{"formula": "rhombohedral Y₂PPo", "sg": "R3̄m, rhombohedral", "xc": "r2SCAN+rVV10", "formation energy per atom [eV/atom]": -1.64}
{"formula": "tetragonal K₂CaSnTe₄", "sg": "I4̄2m, tetragonal", "xc": "r2SCAN+rVV10", "formation energy per atom [eV/atom]": -1.08}